First-principles data

## AlGaSb2 (Cm), neutral point defect V_Ga (site 1 of 3), 36-atom supercell, elemental reference states
DFT (PBE) results
remark: doubtful: it includes the strain energy of another functional's geometry
E_form: 1.54 eV

## Zr3N4 (I41/amd), neutral N vacancy, 28-atom cell, N-rich
PET-OMat-S (machine-learned potential) results
E_form: 3.34 eV

## Ga2NP (P3m1), neutral point defect V_N (site 1 of 3), 36-atom supercell, elemental reference states
DFT (PBEsol) results
E_form: 2.87 eV

## Ru3Ta (Pm-3m), neutral point defect Ta_Ru, 32-atom supercell, Ru-rich conditions
DFT (PBE) results
E_form: 1.02 eV

## Ni20B6Sn3 (Fm-3m), neutral point defect V_Ni (14-fold site), 29-atom supercell, elemental reference states
MACE-MPA-0 (machine-learned potential) results
E_form: 0.95 eV

## Ta5Si3 (Fmmm), neutral point defect V_Ta (4-fold site), 32-atom supercell, Si-rich conditions
DFT (PBEsol) results
E_form: 1.69 eV

## AlGa2As3 (Cm), neutral point defect As_Ga, 30-atom supercell, elemental reference states
DFT (PBE) results
remark: doubtful
E_form: 1.77 eV

## Ga2AlLi3S3Se3 (Cm), neutral point defect V_Li (site 2 of 2), 36-atom supercell, elemental reference states
rev-vdW-DF2 results
remark: doubtful: it includes the strain energy of another functional's geometry
E_form: 2.58 eV